Simulation summary

fcc Cu(111) substrate with a thin melt-and-quench Al2O3 coating, layer atom density 51 per nm², sample mean (N = 2), simulation cell area 89 Å² by r2SCAN meta-GGA (remark: a learned potential made the layer) → average Cu–Al bond length between deposited atoms and the substrate 2.75 Å, average Cu–O bond length between deposited atoms and the substrate 2.08 Å